Task: estimate the r2SCAN+rVV10 result for a cluster of 2 Ru atoms on α-cristobalite SiO2(101) terminated by 2.4 OSi(CH3)3 and 2.4 OH groups per square nanometer (most stable isomer not lying flat on the surface) (remark: may include a change of the surface itself; an atom lies within the surface).
Answer: minimum Ru-Ru interatomic distance in the cluster 2.14 Å, d_min to surface O 2.35 Å, Σq_Bader over the cluster atoms 0.14 e, sum of the Hirshfeld spin moments of the cluster atoms 3.9 Bohr magnetons and E_adh, frozen free-cluster reference (positive = bound) 1.11 eV